Calculated properties

Task: estimate the GGA-PBEsol result for InB₃NP₃ in Pm, No. 6 (at the lattice parameters of GaB₃NP₃).
Answer: reflectivity R(λ = 589 nm) 30.34 %, n at 589 nm 3.249, imaginary part of the refractive index at 589 nm 0.776, n at 193 nm 2.503 and imaginary part of the refractive index at 193 nm 2.875

Task: estimate the SevenNet-l3i5+D3(BJ) (machine-learned potential) result for ZnAl₂GeO₆ in P3̄m1, No. 164.
Answer: formation energy per atom -2.18 eV per atom

Q: What does HLE16 give for SnS2 in Fd-3m (+2.4% shear strain between [001] and [110])?
A: The average electron effective mass is 0.57 mₑ.

Q: What does PET-OMat-S (machine-learned potential) give for CoAl5 in P4/mmm?
A: The lowest Γ-point phonon frequency excluding acoustic modes (imaginary reported as negative) is 54.57 cm⁻¹.

Q: What does GGA-PBEsol give for NbIrNiAl in P4₂/mmc, No. 131?
A: The atomic volume is 14.1 Å³/atom.

Task: estimate the PBEsol+DMFT result for SrFeN₂ in Cmce, No. 64 ((100)-plane biaxial strain: +2.25%).
Answer: largest local d moment surviving at long times in the paramagnet 0.675 μB, largest instantaneous d-shell moment m_inst 1.984 μB and quasiparticle mass enhancement factor m*/mb 1.689

Q: What does GGA-PBEsol give for TeS in P1, No. 1?
A: The atomic volume is 25.8 Å³/atom.

Q: What does HSE give for InGa₆As₇ in R3m, No. 160?
A: The formation energy per atom is -0.44 eV per atom.

Task: estimate the DFT-LDA result for Rb₂AgF₅ in P4/mmm, No. 123.
Answer: atomic volume 17.0 Å³/atom

Q: What does HSE give for MgHgS2 in P3m1?
A: The density is 4.934 g cm⁻³, the average distance from each atom to its closest neighbor is 2.486 Å, the lattice parameter a is 4.111 Å, the unit cell dimension c is 6.647 Å and the mean Hg-site bond distance (CN = 4) is 2.549 Å.

Q: What does WC give for InGa₆P₄Sb₃ in Cm, No. 8?
A: The reflectivity R(λ = 589 nm) is 43.45 %, the n at 589 nm is 4.430, the imaginary part of the refractive index at 589 nm is 1.360, the n at 193 nm is 0.872 and the imaginary part of the refractive index at 193 nm is 2.447.

Q: What does GGA-PBEsol give for Ru₃Co₃Ni in I4mm, No. 107 (-4.5% equibiaxial strain in (001), other strain components zero) (remark: doubtful: the cells may be in different spin or electronic states, so their differences needn't come from the stated change)?
A: The spin polarisation near the Fermi level is 3.72 % and the maximum site-projected spin moment is 0.625 μB.

Q: What does optB86b-vdW give for Co₄Pd₃Ni₃ in P3m1, No. 156 (+2% [112̄0] uniaxial strain)?
A: The total magnetic moment per atom is 0.98 Bohr magnetons per atom.

Task: estimate the mBEEF result for GeSi7C2 in Imm2 (at 3 GPa).
Answer: mean density of states in a window of roughly ±0.2 eV centred on EF 0.214 states/eV per atom

Task: estimate the SG4 result for Pt₇Al in Fm3̄m, No. 225 (at the lattice parameters of Hg₇Al).
Answer: mean density of states in a window of roughly ±0.2 eV centred on EF 1.885 states/eV per atom

Q: What does GGA-PBEsol give for Hg₃SnSeTe₃ in R3m, No. 160?
A: The formation energy per atom is -0.16 eV per atom.

Task: estimate the r²SCAN result for HgZn₄Te₅ in R3m, No. 160 (-1% [0001] uniaxial strain).
Answer: directionally averaged hole effective mass (harmonic mean) 0.236 mₑ, E_strained − E_unstrained 0.733 meV atom⁻¹ and tension-positive uniaxial stress -0.775 GPa

Task: estimate the GGA-PBEsol result for Mg₂ZnHg₉S₆Te₆ in Cm, No. 8.
Answer: formation energy per atom -0.30 eV per atom

Q: What does r2SCAN+D4 give for CuAl₂S₃I in Cm, No. 8 (+4.5% [100] uniaxial strain)?
A: The calculated minimum direct energy gap is 2.052 eV.

Q: What does r²SCAN give for LiMgCoPb in F4̄3m, No. 216 (at the lattice parameters of LiMgPtPb)?
A: The total magnetic moment per atom is 0.44 Bohr magnetons per atom.

Q: What does SCAN give for Mg₁₀N₄SeS₃ in P1, No. 1?
A: The directionally averaged hole effective mass (harmonic mean) is 0.484 mₑ.

Task: estimate the GGA-PBEsol result for Fe4Ni5 in I4/m (at 5 GPa).
Answer: mean density of states in a window of roughly ±0.2 eV centred on EF 0.981 states/eV per atom, spin polarisation near the Fermi level -53.52 % and maximum site-projected spin moment 2.532 μB

Q: What does vdW-DF-C09 give for MgCdZn₄O₆ in P3, No. 143 (remark: doubtful: it includes the strain energy of another functional's geometry)?
A: The formation energy per atom is -1.76 eV per atom.

Q: What does GGA-PBEsol give for CoPtNi2Si5 in Imm2?
A: The formation energy per atom is -0.45 eV per atom.